Simulation summary

Compound  Case  Functional  Remark  Result
hydrolytic cleavage of the zirconium–oxygen bond of the ZrO2 model compound ZrF3-OZr(OH)3 by H2O in an aqueous medium  hydrolysis in pure water, 3 additional explicit water molecules  ωB97M-V/SMD//B3LYP-D4  this method missed its lab check; includes the metal's uptake of water; the metal may hold too few waters; forms with a further bridge, which can be much lower, were left out  relative Gibbs energy of the pre-reactive complex (25 °C, separated reactants as zero) -113.2 kJ mol⁻¹; ΔG‡ (Zr–O cleavage, 25 °C, vs. separated reactants) -62.6 kJ mol⁻¹
F⁻ attack on a SiH2(GeH3)-OH cluster representing SiGe with Si–O bond rupture in aqueous medium  3 added explicit waters, c(etchant) = 1 mol/L, along the associative path  ωB97M-V/C-PCM//B3LYP-D4  this method missed its lab check  relative Gibbs energy of the pre-reactive complex (25 °C, separated reactants as zero) 20.2 kJ mol⁻¹; ΔG(INT) vs. separated reactants (adduct, 25 °C) 22.6 kJ mol⁻¹
the aqueous cleavage of the Si-Si bond of Si(OH)F-Si on an edge of a ten-atom cage cut from silicon and capped with H, as on a (100) face (a cluster model of silicon) by HF with H3O⁺  3 further explicit waters, etchant at 1 mol/L, its parts already together, associative path  LC-ωPBE-D3(BJ)/SMD//B3LYP-D4  this method missed its lab check  relative Gibbs energy of the pre-reactive complex (25 °C, separated reactants as zero) 23.4 kJ mol⁻¹; relative Gibbs energy of TS1 (Si-F bond forming and H transfer, 25 °C, separated reactants taken as zero) 53.6 kJ mol⁻¹; free-energy difference at 25 °C (first intermediate, an adduct, minus separated reactants) 37.7 kJ mol⁻¹; Gibbs free energy of TS2 (Si–Si cleavage and H transfer) relative to the separated reactants at 25 °C 107.7 kJ mol⁻¹; Gibbs free energy change at 25 °C from the separated reactants to the second intermediate, with the bond broken and a new group bonded to the central atom 99.1 kJ mol⁻¹; ΔGPC relative to isolated reactants (T = 25 °C) -69.4 kJ mol⁻¹